Simulation summary

[PET-OMat-S (machine-learned potential)] GeSi3Ti4 (space group P2/m, #10), neutral Ti(Si) center (site 3 of 3), 32-atom supercell, referenced to the pure elements: formation energy E_f = 0.50 eV